Simulation summary

methylated amorphous SiO2 as a model for SiOCH, with 2.8 Si–CH3 nm⁻² and 1.4 OH nm⁻², inhibitor layer of chlorotrimethylsilane (bound by SiMe3Cl + H* → SiC3H9* + HCl), 1.45 nm² cell; r²SCAN+rVV10 (remark: this method missed its lab check on layers' densities and losses; another form might fill its gaps; one patch of a glass that a learned potential made; the slab may have a lower form; this layer may not form); areal density at saturation (limit: no sites left, or further molecules bound more than 0.5 eV less strongly than the first) 0.7 molecules per nm²